The band of the Si-H stretch of SiH bonded to three Si (2 modes per cell) at the reacting site before the step BH3(g) → BH2* + H* (at two bonded surface atoms (bare Si and bare Si)) on otherwise H-covered Si(110) (1.3 nm² cell) was studied in r²SCAN+rVV10 (remark: not checked against measurements; this method's intensities are noisy on Si and Ge, and weak ones by twofold or more), where its infrared intensity per cell for polarization perpendicular to the surface equals 21 km/mol.
Within r²SCAN+rVV10, the band of the rock of CH3 bonded to Si (the highest in wavenumber of 4 such; one mode per cell) at the reacting site after the step O-H* + SiMe3Cl → O-SiMe2Cl* + CH4 on α-cristobalite SiO2(101) surface with 4.9 single silanol groups per nm² (1.6 nm² cell) (remark: not checked against measurements; the product may have lower forms) is found to have an infrared intensity per cell for polarization perpendicular to the surface of 1.3 km/mol.
Within rev-vdW-DF2, the band of the bend of NH bonded to two Si (the higher in wavenumber of 2 such; one mode per cell) at the reacting site before the step N-H* + SiMe2(NMe2)2 → N-SiMe(NMe2)2* + CH4 on β-Si3N4(0001) covered with NH2 (6.0 nm⁻²) and NH (6.0 nm⁻²) (1.5 nm² cell) (remark: not checked against measurements) is found to have an infrared intensity per cell for polarization perpendicular to the surface of 8.3 km/mol.